DFT results

At the PBEsol ΔSCF on r²SCAN+rVV10 geometries level, a surface Si atom (bonded to 2 Si and Ge, and to O of the adsorbate; 0.7 Å below the adsorbate-free surface's top heavy atom) beside intact adsorbed iPrOH on (100)-oriented Si<sub>0.5</sub>Ge<sub>0.5</sub> with a bare surface (tilted dimers, p(2×2) superstructure) (coverage 0.82 per nm²) (remark: one random arrangement of the alloy) shows a core-level Si 2p3/2 binding energy (from the vacuum level of the adsorbate-free surface, calibrated to one measured line) of 105.07 eV and a core-level Si 2p3/2 binding-energy shift (relative to the substrate's own line) of 0.78 eV.
According to HSE06 ΔSCF on r²SCAN+rVV10 geometries, a surface Si atom (bonded to 3 Si, and to F of the adsorbate; 2.0 Å below the adsorbate-free surface's top heavy atom) beside reacted ClF3 (split into ClF (with no bond to the surface), CH3F (with CH3 from the slab, with no bond to the surface) and F (on Si)) on Si(111) surface with each topmost Si atom capped by one CH<sub>3</sub> (coverage 0.87 per nm²) (remark: other products may be lower) has a core-level Si 2p3/2 binding energy (from the vacuum level of the adsorbate-free surface, calibrated to one measured line) of 104.35 eV and a core-level Si 2p3/2 binding-energy shift (relative to the substrate's own line) of 1.20 eV.
According to r²SCAN ΔSCF on r²SCAN+rVV10 geometries, a surface Si atom (bonded to 3 O, and to N of the adsorbate; 0.5 Å below the adsorbate-free surface's top heavy atom) beside the adsorbed product of the step Hf(NEtMe)4 → Hf(NEtMe)3* + NEtMe* on bare α-quartz SiO2(0001), closed by siloxane bridges (coverage 0.70 per nm²) (remark: its lab check passed, but had no case like this; the product may have lower forms; less sure, as electrons probably drifted into a level that the hole pulls down) has a core-level Si 2p3/2 binding energy (from the vacuum level of the adsorbate-free surface, calibrated to one measured line) of 109.25 eV, a core-level Si 2p3/2 binding-energy shift (relative to the substrate's own line) of 0.27 eV and a final-state (screening) part of the Si 2p3/2 shift (relative to the substrate's own line) of -0.38 eV.
According to RPBE ΔSCF on r²SCAN+rVV10 geometries, a surface Si atom (bonded to Si and 4 Ti, and to Mo of the adsorbate; 0.1 Å below the adsorbate-free surface's top heavy atom) beside intact adsorbed MoOCl4 on bare TiSi<sub>2</sub> (001) substrate (C54 phase) (coverage 0.64 per nm²) (remark: its lab check passed, but had no case like this; the thin slab distorts; the surface is metastable, as it has a lower form; partly dissociated, with a bond stretched by over 18%; at best metastable, as a reacted form is lower) has a core-level Si 2p3/2 binding energy (from the Fermi level, calibrated to one measured line) of 99.24 eV and a core-level Si 2p3/2 binding-energy shift (relative to the substrate's own line) of 0.16 eV.